First-principles data

The reaction Al* + pyridine(g) → Al(py)* (py = pyridine) at a top Al atom (originally bonded to 5 F) on AlF3 (amorphous) (1.39 nm² surface cell) was studied in rev-vdW-DF2//r2SCAN+rVV10 (remark: not checked against measurements; one site of one small amorphous model), where its reaction energy of the ligand's uptake equals -1.22 eV. The reaction Hf* + F* + Hdmae(g) → Hf(dmae)* + HF(g) (dmae = 2-dimethylaminoethoxide) at a top Hf atom (originally bonded to 6 F; already out on the surface, 6.3 Å from its lattice site) on fluorine-terminated m-HfO2(-111) with a F surface density of 18.3 nm⁻² (rebuilt surface geometry, in-plane cell area 1.31 nm²) was studied in HSE06-D3(BJ)//r2SCAN+rVV10 (remark: not checked against measurements; the surface has many rebuilt forms, and lower ones may exist; the surface is metastable, as it has a lower form), where its reaction energy of the ligand's uptake equals -0.71 eV.